H(i) in theta-TaN (space group P-6m2, hexagonal) was studied in r2SCAN meta-GGA, where its binding energy of a single interstitial H atom equals -1.08 eV, its ΔV_rel(H_i) equals 2.5 Å3 and its total magnetic moment of the cell with one extra H atom relative to the pristine cell equals 0.00 μB.
H(i) in Ir8Zn4GaSi3 (space group P4/mmm, tetragonal) was studied in r2SCAN meta-GGA, where its binding energy of a single interstitial H atom equals -0.43 eV, its ΔV_rel(H_i) equals 3.8 Å3 and its total magnetic moment of the cell with one extra H atom relative to the pristine cell equals 0.00 μB.
Within r2SCAN meta-GGA, H(i) in K8Zr18N27 (space group P-3m1, trigonal) is found to have a binding energy of a single interstitial H atom of 1.62 eV, a ΔV_rel(H_i) of 0.1 Å3 and a total magnetic moment of the cell with one extra H atom relative to the pristine cell of 0.00 μB.
H(i) in CsZr3Se6 (space group P-31m, trigonal) was studied in r2SCAN meta-GGA, where its binding energy of a single interstitial H atom equals -0.35 eV, its ΔV_rel(H_i) equals 5.7 Å3 and its total magnetic moment of the cell with one extra H atom relative to the pristine cell equals 1 μB.
Within r2SCAN meta-GGA, H(i) in Pd3Ge2 (space group Pnma, orthorhombic) is found to have a binding energy of a single interstitial H atom of -0.40 eV, a ΔV_rel(H_i) of 4.4 Å3 and a total magnetic moment of the cell with one extra H atom relative to the pristine cell of 0.00 μB.
Within r2SCAN meta-GGA, H(i) in ScZr2V3N3 (space group P4/nmm, tetragonal) is found to have a binding energy of a single interstitial H atom of 0.42 eV, a ΔV_rel(H_i) of 1.8 Å3 and a total magnetic moment of the cell with one extra H atom relative to the pristine cell of 0.00 μB.
Within r2SCAN meta-GGA, interstitial H in D019 Fe3Sn (space group P63/mmc) is found to have a binding energy of a single interstitial H atom of -0.13 eV, a ΔV_rel(H_i) of 1.3 Å3, a total magnetic moment of the cell with one extra H atom relative to the pristine cell of -0.30 μB and a total moment difference M_tot(host) − M_tot(host + one H atom) of 0.30 μB.
Within r2SCAN meta-GGA, H(i) in Th6Pt4Sn3 (space group I4/mcm, tetragonal) is found to have a binding energy of a single interstitial H atom of 0.97 eV, a ΔV_rel(H_i) of 0.5 Å3 and a total magnetic moment of the cell with one extra H atom relative to the pristine cell of 0.00 μB.
H(i) in RuIrTe4 (space group P21/c, monoclinic) was studied in r2SCAN meta-GGA, where its binding energy of a single interstitial H atom equals -0.87 eV, its ΔV_rel(H_i) equals 3.2 Å3 and its total magnetic moment of the cell with one extra H atom relative to the pristine cell equals 0.00 μB.
Within r2SCAN meta-GGA, H(i) in CaNi (space group R-3m, rhombohedral) (remark: in a cell of 12 atoms) is found to have a binding energy of a single interstitial H atom of 0.55 eV and a ΔV_rel(H_i) of -11.2 Å3.
H(i) in CoB (space group Cmcm, orthorhombic) was studied in r2SCAN meta-GGA, where its binding energy of a single interstitial H atom equals -1.19 eV, its ΔV_rel(H_i) equals 2.3 Å3 and its total magnetic moment of the cell with one extra H atom relative to the pristine cell equals 0.07 μB.
Within r2SCAN meta-GGA, H(i) in CoRh2 (space group P-62m, hexagonal) (remark: in a cell of 18 atoms) is found to have a binding energy of a single interstitial H atom of -0.08 eV and a ΔV_rel(H_i) of 2.0 Å3.
H(i) in Ta5N6 (space group P63/mcm, hexagonal) was studied in r2SCAN meta-GGA, where its binding energy of a single interstitial H atom equals -0.60 eV, its ΔV_rel(H_i) equals 2.5 Å3 and its total magnetic moment of the cell with one extra H atom relative to the pristine cell equals 0.00 μB.
H(i) in ScPt4Al (space group Cmcm, orthorhombic) was studied in r2SCAN meta-GGA, where its binding energy of a single interstitial H atom equals -0.40 eV, its ΔV_rel(H_i) equals 3.3 Å3 and its total magnetic moment of the cell with one extra H atom relative to the pristine cell equals 0.00 μB.
Within r2SCAN meta-GGA, H(i) in NaSrPd6Si (space group F-43m, cubic) is found to have a binding energy of a single interstitial H atom of 0.19 eV, a ΔV_rel(H_i) of 4.5 Å3 and a total magnetic moment of the cell with one extra H atom relative to the pristine cell of 0.00 μB.
Within r2SCAN meta-GGA, H(i) in Fe3Ni4Al (space group I4/mmm, tetragonal) is found to have a binding energy of a single interstitial H atom of -0.17 eV, a ΔV_rel(H_i) of 1.5 Å3, a total magnetic moment of the cell with one extra H atom relative to the pristine cell of -0.74 μB and a total moment difference M_tot(host) − M_tot(host + one H atom) of 0.74 μB.